{"compound": "thermal atomic layer deposition of CoSi2 on the Co/Si-terminated CoSi2(110) surface using Co(iPr-DAD)2 followed by SiH3CH3", "system": "doses: 10 Pa for 2 s then 100 Pa for 10 s, with 5 s purges, iPr-dad: 1,4-diisopropyl-1,4-diazabutadiene", "method": "a mean-field microkinetic model on rev-vdW-DF2 (worse than guessing on published processes)", "remark": "this model missed its lab check; the model has no sink for the precursor's carbon, so any that stays limits growth; no growth of CoSi2, with solid C favoured; that may be false, as this functional puts deposition too far uphill", "net Co growth per cycle (400 °C) [atoms/nm²]": 0.00, "net Si growth per cycle (400 °C) [atoms/nm²]": 0.00}